Calculated properties

1. Ni2GaSb [Pmn21]: SevenNet-0 (machine-learned potential) (remark: doubtful: it relaxed to a cell whose proportions differ from the given one's by over 8%) energy of formation -0.26 eV per atom
2. InGaSbBi [R3m, no. 160]: PET-OMat-S (machine-learned potential) energy of formation -0.01 eV per atom
3. CoPdSi2 [P2_1, no. 4]: GGA-PBE energy of formation -0.41 eV per atom
4. TiCrBr6, sheet: GGA-PBEsol energy of formation -1.17 eV per atom
5. RhSn [P2_13, no. 198]: GGA-PBEsol energy of formation -0.50 eV per atom
6. Mg2Zn3CdO6 [Cm]: GGA-PBEsol energy of formation -1.80 eV per atom
7. 3R-GaSe: PBE+D3(BJ) energy of formation -0.56 eV per atom [expt.: GaSe (phase not stated): formation enthalpy -35 kcal/mol (298 K, combustion calorimetry)]
8. NbWS4 [Cm, no. 8], nanosheet, layer number N = 1: GGA-PBEsol (remark: doubtful: it includes the strain energy of another functional's geometry) energy of formation -1.01 eV per atom
9. Cs2SnBr3Cl3 [Fmm2, no. 42]: rSCAN energy of formation -1.65 eV per atom
10. BiSbSe2Te [R3m], sheet, 1 layer: PBE+D3 (remark: doubtful: it includes the strain energy of another functional's geometry) energy of formation -0.18 eV per atom
11. ordered Mg0.5Cd0.5ClBr [Cm, no. 8], nanosheet, layer number N = 1: PBE+D3(BJ) energy of formation -1.45 eV per atom
12. ordered Hf0.5Zr0.5Se1.5Te0.5 [Pm, no. 6], nanosheet, layer number N = 1: PET-OMAD-S (machine-learned potential) (remark: doubtful: it includes the strain energy of another functional's geometry) energy of formation -1.19 eV per atom
13. ordered AgInTe1.5Se0.5 [Fmm2, no. 42]: MACE-MPA-0 (machine-learned potential) energy of formation -0.34 eV per atom
14. Cs3SbAsI9 [P3m1, no. 156]: PBE+D3(BJ) (remark: doubtful: it includes the strain energy of another functional's geometry) energy of formation -1.17 eV per atom
15. Cs2Na2PBr [P4mm]: revPBE+D3(BJ) (remark: doubtful: it includes the strain energy of another functional's geometry) energy of formation -0.82 eV per atom
16. Zr6GaTe2 [P-62m, no. 189]: GGA-PBE (remark: doubtful: it includes the strain energy of another functional's geometry) energy of formation -0.61 eV per atom
17. ordered Zn0.5Cd0.5SnO3 [R3, no. 146]: GGA-PBEsol energy of formation -1.56 eV per atom
18. TaWSe4 [Cm, no. 8], nanosheet, layer number N = 1: PBE+D3(BJ) energy of formation -0.55 eV per atom
19. ordered Sn0.25Si0.75C [Cm, no. 8]: SCAN (remark: doubtful: it includes the strain energy of another functional's geometry) energy of formation 0.76 eV per atom
20. ordered ReW0.5Mo0.5Te4 [Pm, no. 6]: PET-OMat-S (machine-learned potential) (remark: doubtful: it includes the strain energy of another functional's geometry) energy of formation -0.08 eV per atom
21. Zr3Si2GeN8 [C2]: GGA-PBE energy of formation -0.98 eV per atom
22. α-CTa2 [P-3m1, no. 164]: PET-OMAD-S (machine-learned potential) energy of formation -0.65 eV per atom [expt.: formation enthalpy -197.5 kJ/mol (298 K)]
23. TiTaSi4 [F222, no. 22]: PET-OMat-S (machine-learned potential) energy of formation -0.52 eV per atom
24. B20 RuGe: DFT-LDA (remark: doubtful: it includes the strain energy of another functional's geometry) energy of formation -0.27 eV per atom